Computed values

Crystal	Space group	Case	Theory	Ionization energy [eV]	experiment
ordered Ga0.5Al0.5Sb	R3m, no. 160	(11-20)-oriented surface, d_slab = 4.3 Å	LDA	5.00	-
rutile-type silica	-	(110)-oriented surface, d_slab = 14.8 Å	PBEsol	7.91	SiO2 (amorphous): ionisation energy = 9.4 eV
ScInO3	R3c	(11-20) surface, 5.4 Å film	SCAN	6.17	-
Y2O3 (yttrium oxide)	R-3c, no. 167	(0001)-oriented surface, d_slab = 5.0 Å	PBE	3.36	-
zinc-blende GaN	F-43m	(110) surface, 7.9 Å film	LDA	6.07	GaN (P63mc): ionisation energy = 7.5 eV (p-type; sum of electron affinity and band gap)
YScAlN3	P3m1	(11-20) surface, 4.8 Å film	PBE	3.12	-
orthorhombic lanthanum lutetium oxide	-	(001)-oriented surface, d_slab = 11.6 Å	PBE	5.00	-
Sr2PbO4-type cadmium stannate	-	(010)-oriented surface, d_slab = 5.0 Å	LDA	6.04	-